a Ga vacancy plus added H near the amorphous SiO2/amorphous InGaZnO4 interface (within non-crystalline InGaZnO4, 2.6 Å from interface no. 1) was studied in HISS (remark: one site in one model; a metastable level in HSE06; includes a wider rearrangement of the stack; the same calculation in HSE06 missed its lab check), where its thermodynamic transition level ε(0/-1) relative to the valence band maximum of amorphous InGaZnO4 equals 2.04 eV and its thermodynamic transition level ε(-1/-2) relative to the valence band maximum of amorphous InGaZnO4 equals 1.80 eV.
Within TASK, defect complex V_O + 2 H near the heterointerface of an amorphous Al2O3 film on amorphous InGaZnO4 (within non-crystalline InGaZnO4, 1.6 Å from interface no. 2) (remark: one site in one model; one charge is only metastable; the glass itself may hold the carrier; the passivant doesn't stay bonded at the defect; the same calculation in HSE06 missed its lab check) is found to have a thermodynamic transition level ε(+2/0) relative to the valence band maximum of amorphous InGaZnO4 of 2.54 eV.
H_i near the a-HfO2/a-InGaZnO4 interface (d = 6.8 Å from interface 1 into a-InGaZnO4, bonding: 1 O (q = +1), 1 O (q = -1)) was studied in DFT-HSE06 (remark: one site in one model; one charge is only metastable; the glass itself may hold the carrier; the H stays a proton, with its electrons on the stack's own atoms; this method missed its lab check), where its thermodynamic transition level ε(+1/-1) relative to the valence band maximum of amorphous InGaZnO4 equals 3.33 eV, its E_CBM(a-InGaZnO4) − ε(+1/-1) equals -0.70 eV, its thermodynamic transition level ε(+1/-1) relative to the valence band maximum of amorphous HfO2 equals 3.10 eV and its E_CBM(a-HfO2) − ε(+1/-1) equals 2.46 eV.